Simulation summary

cubic yttria, vacancy–vacancy complex (V(Y)–V(O)), charge -1, on the Y site with 6 O at 2.25 to 2.33 Å by r²SCAN → Bader partial charge q on one yttrium atom lying 4.3 Å from the defect center 2.20 e, Bader partial charge q on one yttrium atom lying 4.4 Å from the defect center 2.20 e
1T-SnS2 monolayer, free-standing, with one top-side S point vacancy and one Y atom, where it lands from below by r2SCAN+rVV10 → Bader charge of Y 1.82 e, Hirshfeld magnetic moment of Y 0.05 μ_B, N↑ − N↓ 1 μ_B, distance of closest approach between Y and S atoms 2.52 angstrom, distance of closest approach between Y and Sn atoms 3.03 angstrom
Y dissolved interstitially in low-k organosilicate glass (SiCOH) with two CH3 groups for every three Si, charge +1, mean over cells by r²SCAN (remark: the glass is a bond-switching model) → Y Bader charge, initial configuration of migration 2.24 e, total magnetisation at the starting point of the migration path 0 μ_B, nearest-neighbor distance of Y in the initial state of migration 2.03 angstrom, lattice strain energy of the amorphous network before the migration jump 9.03 eV
Ir [Fm-3m], Y on Ir's site at the top of the slip by 1/6[11-2] on (111) by r²SCAN → QTAIM charge of Y in the site adjacent to the fault plane 1.64 e, nearest-neighbor distance of Y on the site nearest the fault plane 2.738 angstrom, net atomic charge of Y from Bader analysis, far from the fault 1.62 e, distance between Y and its closest neighboring atom, far from the fault 2.769 angstrom, V_rel (far from the fault) 8.0 Å³
Y substituting for W in amorphous W2N, mean over sites by r²SCAN (remark: a learned potential made the glass) → Bader charge of Y 1.44 e, volume of the Bader basin of Y 12.9 Å³, atomic magnetic moment of Y 0.0 μ_B, d_NN of Y 2.45 angstrom
an extra Y atom in amorphous Al2O3, charge +3, mean over cells by r²SCAN (remark: a learned potential made the glass) → atoms-in-molecules charge of Y at the migration TS 2.22 e, M_tot at the migration TS 0 μ_B, nearest-neighbour distance of Y at the migration saddle point 2.14 angstrom, distortion energy of the amorphous matrix at the saddle point for migration 8.22 eV
interstitially incorporated Y in amorphous Si3N4, charge 0, mean over cells' lowest sites by r²SCAN (remark: a learned potential made the glass; the guest binds to a flaw of the glass in some cells; an electronic state is unsure; charge or spin leaves the guest in some cells) → Bader charge of Y 1.98 e, N↑ − N↓ 1 μ_B
one Y adatom on free-standing monolayer 1T-PtSe2 with one Pt vacancy, where it lands from below by r2SCAN+rVV10 (remark: the atom pulls one of the sheet's from its place) → Bader charge of Y 1.77 e, Hirshfeld magnetic moment of Y 0.04 μ_B, N↑ − N↓ 1 μ_B, distance of closest approach between Y and Pt atoms 2.60 angstrom, distance of closest approach between Y and Se atoms 2.87 angstrom